We ran HSE06 on m-HfO2 (space group P21/c) with substitutional Y at 12.5% and Ge at 6.25% of cation sites plus charge-compensating vacancies at 3.12% of O sites (stress-free, one quasi-random Hf26Y4Ge2O62 cell) (remark: not checked against measurements) and found that its shortest edge of the pseudocubic cell is 5.166 Å, its middle edge of the pseudocubic cell is 5.178 Å and its longest edge of the pseudocubic cell is 5.321 Å.

We ran PBEsol on vacancy-compensated La-doped Pca2₁ HfO2, La on 6.25% of cation sites and vacancies on 1.56% of O sites (clamped to the polar phase's (111) plane at -2% biaxial strain, in its own lowest orientation, one quasi-random Hf30La2O63 cell) (remark: not checked against measurements) and found that its shortest edge of the pseudocubic cell is 5.030 Å, its middle edge of the pseudocubic cell is 5.066 Å and its longest edge of the pseudocubic cell is 5.216 Å.

When polar orthorhombic (Pca21) Hf0.5Zr0.5O2 with Ti on 12.5% of the cation sites (clamped to the polar phase's (111) plane at 0% biaxial strain, in its own lowest orientation, one quasi-random Hf14Zr14Ti4O64 cell) is calculated with PBEsol (remark: not checked against measurements), the shortest edge of the pseudocubic cell is 4.986 Å, the middle edge of the pseudocubic cell is 5.029 Å and the longest edge of the pseudocubic cell is 5.230 Å.

When monoclinic (P21/c) ZrO2 with C on 1.56% of the anion sites and compensating vacancies on 1.56% of the O sites (stress-free, Zr32CO62 cell) is calculated with r2SCAN (remark: not checked against measurements), the shortest edge of the pseudocubic cell is 5.164 Å, the middle edge of the pseudocubic cell is 5.224 Å and the longest edge of the pseudocubic cell is 5.343 Å.

We ran LDA on vacancy-compensated Sc-doped ZrO2 (monoclinic, P21/c) with 12.5% Sc on cation sites and 3.12% vacancies on O sites (clamped to the polar phase's (001) plane at 0% biaxial strain, in its own lowest orientation, one quasi-random Zr28Sc4O62 cell) (remark: not checked against measurements) and found that its shortest edge of the pseudocubic cell is 5.025 Å, its middle edge of the pseudocubic cell is 5.148 Å and its longest edge of the pseudocubic cell is 5.262 Å.

We ran LDA on antipolar orthorhombic (Pbca) ZrO2 with Al on 6.25% of the cation sites and compensating vacancies on 1.56% of the O sites, the dopants filling adjacent cation planes in turn normal to the polar phase's b axis (stress-free, Zr30Al2O63 cell) (remark: not checked against measurements) and found that its shortest edge of the pseudocubic cell is 4.974 Å, its middle edge of the pseudocubic cell is 5.016 Å and its longest edge of the pseudocubic cell is 5.183 Å.

When Al:Hf0.5Zr0.5O2 in the antipolar Pbca phase, 6.25 cation% Al, with compensating V_O on 1.56% of O sites (clamped to the polar phase's (001) plane at +1% biaxial strain, in its own lowest orientation, one quasi-random Hf15Zr15Al2O63 cell) is calculated with LDA (remark: not checked against measurements), the shortest edge of the pseudocubic cell is 4.917 Å, the middle edge of the pseudocubic cell is 5.027 Å and the longest edge of the pseudocubic cell is 5.230 Å.

When polar orthorhombic (Pca21) HfO2 with Y on 12.5% of the cation sites and compensating vacancies on 3.12% of the O sites (clamped to the polar phase's (001) plane at +2% biaxial strain, in its own lowest orientation, one quasi-random Hf28Y4O62 cell) is calculated with r2SCAN+rVV10 (remark: not checked against measurements), the shortest edge of the pseudocubic cell is 5.002 Å, the middle edge of the pseudocubic cell is 5.158 Å and the longest edge of the pseudocubic cell is 5.349 Å.

We ran PBEsol on Ag-doped, O-deficient tetragonal Hf0.5Zr0.5O2 (P42/nmc) with Ag on 6.25% of cation sites and compensating vacancies on 4.69% of O sites (stress-free, one quasi-random Hf15Zr15Ag2O61 cell) (remark: not checked against measurements; the tetragonal cell is distorted, and is tetragonal only on average) and found that its shortest edge of the pseudocubic cell is 5.093 Å, its middle edge of the pseudocubic cell is 5.095 Å and its longest edge of the pseudocubic cell is 5.146 Å.

We ran r2SCAN+rVV10 on monoclinic (P21/c) HfO2 with Al on 6.25% of the cation sites and Mo on 3.12% of the cation sites (stress-free, one quasi-random Hf29Al2MoO64 cell) (remark: not checked against measurements) and found that its shortest edge of the pseudocubic cell is 5.071 Å, its middle edge of the pseudocubic cell is 5.128 Å and its longest edge of the pseudocubic cell is 5.281 Å.

When Hf0.5Zr0.5O2 in the centrosymmetric, antipolar orthorhombic Pbca structure (clamped to the polar phase's (011) plane at -3% biaxial strain, in its own lowest orientation, one quasi-random Hf16Zr16O64 cell) is calculated with LDA (remark: not checked against measurements), the shortest edge of the pseudocubic cell is 4.985 Å, the middle edge of the pseudocubic cell is 5.006 Å and the longest edge of the pseudocubic cell is 5.042 Å.

We ran r2SCAN on Al,P co-doped antipolar orthorhombic Pbca HfO2 with 9.38% Al and 9.38% P on the cation sites (stress-free, one quasi-random Hf26Al3P3O64 cell) (remark: not checked against measurements) and found that its shortest edge of the pseudocubic cell is 4.951 Å, its middle edge of the pseudocubic cell is 5.119 Å and its longest edge of the pseudocubic cell is 5.203 Å.

When P21/c HfO2 with Se substituting for 1.56% of the anions (stress-free, Hf32O63Se cell) is calculated with r2SCAN+rVV10 (remark: not checked against measurements), the shortest edge of the pseudocubic cell is 5.103 Å, the middle edge of the pseudocubic cell is 5.223 Å and the longest edge of the pseudocubic cell is 5.233 Å.

We ran PBEsol on polar orthorhombic (Pca21) HfO2 with Sn on 6.25% of the cation sites (clamped to the polar phase's (001) plane at +2% biaxial strain, in its own lowest orientation, one quasi-random Hf30Sn2O64 cell) (remark: not checked against measurements) and found that its shortest edge of the pseudocubic cell is 4.963 Å, its middle edge of the pseudocubic cell is 5.117 Å and its longest edge of the pseudocubic cell is 5.339 Å.

When Sc,V co-doped antipolar orthorhombic Pbca HfO2 with 9.38% Sc and 9.38% V on the cation sites (stress-free, one quasi-random Hf26Sc3V3O64 cell) is calculated with PBEsol (remark: not checked against measurements), the shortest edge of the pseudocubic cell is 4.950 Å, the middle edge of the pseudocubic cell is 5.020 Å and the longest edge of the pseudocubic cell is 5.184 Å.

We ran HSE06 on tetragonal (P42/nmc) HfO2 with C on 3.12% of the anion sites and compensating vacancies on 3.12% of the O sites (stress-free, Hf32C2O60 cell) (remark: not checked against measurements; the tetragonal cell is distorted, and is tetragonal only on average) and found that its shortest edge of the pseudocubic cell is 5.078 Å, its middle edge of the pseudocubic cell is 5.093 Å and its longest edge of the pseudocubic cell is 5.155 Å.

When polar orthorhombic (Pca21) HfO2 (clamped to the polar phase's (101) plane at +3% biaxial strain, in its own lowest orientation) is calculated with r2SCAN (remark: not checked against measurements), the shortest edge of the pseudocubic cell is 5.066 Å, the middle edge of the pseudocubic cell is 5.181 Å and the longest edge of the pseudocubic cell is 5.278 Å.

We ran PBEsol on magnesium and tantalum co-doped tetragonal-phase HfO2 (P42/nmc), at 3.12% and 6.25% of cation sites, respectively (stress-free, one quasi-random Hf29Ta2MgO64 cell) (remark: not checked against measurements) and found that its shortest edge of the pseudocubic cell is 5.041 Å, its middle edge of the pseudocubic cell is 5.048 Å and its longest edge of the pseudocubic cell is 5.173 Å.

When Ba:Hf0.5Zr0.5O2 in the antipolar Pbca phase, 6.25 cation% Ba, with compensating V_O on 3.12% of O sites (clamped to the polar phase's (111) plane at +2% biaxial strain, in its own lowest orientation, one quasi-random Hf15Zr15Ba2O62 cell) is calculated with LDA (remark: not checked against measurements), the shortest edge of the pseudocubic cell is 5.010 Å, the middle edge of the pseudocubic cell is 5.118 Å and the longest edge of the pseudocubic cell is 5.280 Å.

We ran LDA on polar orthorhombic (Pca21) ZrO2 with La on 12.5% of the cation sites and compensating vacancies on 3.12% of the O sites (clamped to the polar phase's (001) plane at -2% biaxial strain, in its own lowest orientation, one quasi-random Zr28La4O62 cell) (remark: not checked against measurements; the best-oriented polar phase is strongly distorted) and found that its shortest edge of the pseudocubic cell is 4.992 Å, its middle edge of the pseudocubic cell is 5.099 Å and its longest edge of the pseudocubic cell is 5.266 Å.

When m-phase Hf0.5Zr0.5O2 (P21/c) containing gallium at 9.38% and phosphorus at 9.38% of all cations (stress-free, one quasi-random Hf13Zr13Ga3P3O64 cell) is calculated with PBEsol (remark: not checked against measurements), the shortest edge of the pseudocubic cell is 5.090 Å, the middle edge of the pseudocubic cell is 5.185 Å and the longest edge of the pseudocubic cell is 5.345 Å.

We ran r2SCAN+rVV10 on antipolar orthorhombic (Pbca) ZrO2 with In on 6.25% of the cation sites and compensating vacancies on 1.56% of the O sites (clamped to the polar phase's (111) plane at 0% biaxial strain, in its own lowest orientation, one quasi-random Zr30In2O63 cell) (remark: not checked against measurements) and found that its shortest edge of the pseudocubic cell is 5.044 Å, its middle edge of the pseudocubic cell is 5.112 Å and its longest edge of the pseudocubic cell is 5.260 Å.

We ran r2SCAN+rVV10 on antipolar orthorhombic (Pbca) Hf0.5Zr0.5O2 with Zn on 3.12% of the cation sites and compensating vacancies on 1.56% of the O sites (clamped to the polar phase's (111) plane at +2% biaxial strain, in its own lowest orientation, one quasi-random Zr16Hf15ZnO63 cell) (remark: not checked against measurements) and found that its shortest edge of the pseudocubic cell is 5.068 Å, its middle edge of the pseudocubic cell is 5.111 Å and its longest edge of the pseudocubic cell is 5.289 Å.

When tetragonal (P42/nmc) Hf0.5Zr0.5O2 with Ho on 12.5% of the cation sites and compensating vacancies on 3.12% of the O sites (stress-free, one quasi-random Hf14Zr14Ho4O62 cell) is calculated with LDA (remark: not checked against measurements), the shortest edge of the pseudocubic cell is 5.056 Å, the middle edge of the pseudocubic cell is 5.060 Å and the longest edge of the pseudocubic cell is 5.083 Å.